{"formula": "CoNi₅", "sg": "P2/m", "xc": "r²SCAN", "net moment [μB/atom]": 0.9}
{"formula": "RuCo₅", "sg": "Cmmm", "xc": "PBEsol", "net moment [μB/atom]": 1.0}